* interstitial O at the Σ5 (310)[001] symmetric tilt grain boundary in CsCl-type NiAl, most stable interstitial site, one solute atom per 0.78 nm²: r2SCAN (remark: not checked against measurements) ΔE for moving the solute from an interstitial site in bulk NiAl to the segregation site (negative = downhill) -2.10 eV